Calculated properties

Q: What does DFT-PBEsol give for WZnO$_4$ in No. 1?
A: The energy relative to the P2/c order is 101.5 meV/atom.